| compound | space group | system | functional | remark | result |
|---|---|---|---|---|---|
| W5MoN6 | P3m1 | [0001]–[1-100] shear strain: +1.12% | PET-OMAD-S (machine-learned potential) | - | energy relative to the unstrained structure 0.267 meV atom⁻¹; τ_shear 0.782 GPa |
| Al8As7Sb | Pm | [010] axis strained by +2.4%, remaining dimensions unchanged | GFN1-xTB (tight binding) | - | energy relative to the unstrained structure 3.954 meV atom⁻¹; σ (uniaxial, tension positive) 2.313 GPa |
| V6SnSb | Pm-3 | (110)-plane biaxial strain: +1% | PET-OMat-S (machine-learned potential) | - | energy relative to the unstrained structure 1.700 meV atom⁻¹; ⟨σ∥⟩ (tension positive) 1.862 GPa |
| GaAl2N3 | P3m1 | (0001)-plane biaxial strain: +1% | CHGNet 0.3.0 (machine-learned potential) | - | energy relative to the unstrained structure 2.536 meV atom⁻¹; ⟨σ∥⟩ (tension positive) 3.453 GPa |
| GaAl3P3As | Cm | (001)-plane biaxial strain: +1% | PET-MAD-S 1.6+D3(BJ) (machine-learned potential) | - | energy relative to the unstrained structure 1.814 meV atom⁻¹; ⟨σ∥⟩ (tension positive) 1.383 GPa |
| cubic rubidium hexafluoromanganate(IV) | - | (111)-plane biaxial strain: +0.8% | PET-OMat-S+D3(BJ) (machine-learned potential) | - | energy relative to the unstrained structure 0.191 meV atom⁻¹; ⟨σ∥⟩ (tension positive) 0.222 GPa |
| monoclinic GaAlO3 | C2/m | uniaxially strained by +1.6% along [100] | CHGNet 0.3.0+D3(BJ) (machine-learned potential) | - | energy relative to the unstrained structure 0.834 meV atom⁻¹; σ (uniaxial, tension positive) 1.700 GPa |
| LaTa3O9 | C2/m | [010] axis strained by +2%, remaining dimensions unchanged | SevenNet-0 (machine-learned potential) | - | energy relative to the unstrained structure 5.098 meV atom⁻¹; σ (uniaxial, tension positive) 5.572 GPa |
| Sr3GeS | P3m1 | (0001)-plane biaxial strain: +3% | SevenNet-l3i5 (machine-learned potential) | - | energy relative to the unstrained structure 11.48 meV atom⁻¹; ⟨σ∥⟩ (tension positive) 1.684 GPa |
| willemite-II silicon nitride | - | uniaxially strained by +2% along [111] | PBEsol | - | energy relative to the unstrained structure 5.781 meV atom⁻¹; σ (uniaxial, tension positive) 9.560 GPa |
| brizziite (sodium antimonate) | - | (0001) in-plane biaxial strain of +2.4%, no out-of-plane cell relaxation | PET-OMAD-S (machine-learned potential) | - | energy relative to the unstrained structure 13.05 meV atom⁻¹; ⟨σ∥⟩ (tension positive) 6.298 GPa |
| Ni2Al5 | I4/mmm | +1.2% uniaxial strain along [110] | PBEsol | doubtful | energy relative to the unstrained structure 0.614 meV atom⁻¹ |
| Pt3IrAl4 | R3 | uniaxially strained by -1% along [0001] | PET-MAD-S 1.6 (machine-learned potential) | - | energy relative to the unstrained structure 0.836 meV atom⁻¹; σ (uniaxial, tension positive) -1.968 GPa |
| hcp technetium | P6_3/mmc | [1-100] axis strained by +2.4%, remaining dimensions unchanged | vdW-DF-cx | doubtful | energy relative to the unstrained structure 11.61 meV atom⁻¹ |
| SrPbTi2O6 | P4/mmm | (001)-plane biaxial strain: -1% | PBEsol | - | energy relative to the unstrained structure 3.106 meV atom⁻¹; ⟨σ∥⟩ (tension positive) -3.910 GPa |
| BaPbZr2O6 | Pmm2 | (010)-plane biaxial strain: +3% | PET-OMat-S+D3(BJ) (machine-learned potential) | - | energy relative to the unstrained structure 19.15 meV atom⁻¹; ⟨σ∥⟩ (tension positive) 6.105 GPa |